First-principles data

* carobbiite (KF), +1.5% biaxial strain in the (001) plane: PW91 energy difference ΔE with respect to the unstrained lattice 2.007 meV atom⁻¹, mean in-plane normal stress in the tension-positive convention 1.002 GPa